Simulation summary

- Li3Mn3VS8 (space group No. 166): r2SCAN average Bader volume of Li 3.6 Å^3, average Bader volume of Mn 9.7 Å^3, average Bader volume of V 9.2 Å^3, average Bader volume of S 25.8 Å^3